Calculated properties

Calculations on an In atom (bonded to 6 O at 2.08 to 2.64 Å) in InGaZnO₄ in a low-density amorphous state at 4.75 g/cm³ (defect-free, melt-quenched sample 6) with r2SCAN (remark: such values missed their lab check, which had only other elements; a learned potential made the glass; the sign means little, as η is near 1) yield a ¹¹⁵In quadrupolar coupling constant C_Q of -212 MHz and a quadrupolar asymmetry parameter ηQ of 0.98.